Simulation summary

When double perovskite Ba₂MgUO₆ is calculated with HSE, the theoretical min. direct gap is 3.95 eV, the theoretical electronic band gap E_g with SOC included is 3.63 eV and the theoretical smallest direct gap including spin–orbit coupling (SOC) is 3.64 eV.

When intermetallic MgFeRu₄Ga₂ [P4/mmm] is calculated with r²SCAN, the nearest-neighbour bond length d(Fe–Ru) is 2.56 angstrom, the nearest-neighbour bond length d(Ru–Ga) is 2.56 angstrom and the nearest-neighbour bond length d(Mg–Ru) is 2.64 angstrom.

We ran r²SCAN on Nb5Al3B [P63/mcm] and found that its incompressibility is 171 GPa.

When LaGdIn6 [P4/mmm] is calculated with r²SCAN, the nearest-neighbour bond length d(Gd–In) is 3.28 angstrom, the nearest-neighbour spacing d(In–In) is 3.28 angstrom and the nearest-neighbour bond length d(La–In) is 3.33 angstrom.